Computed values

1. HgMnS2 (P3m1): GGA-PBE (remark: not the ground state) magnetic moment per atom 1.25 μB/atom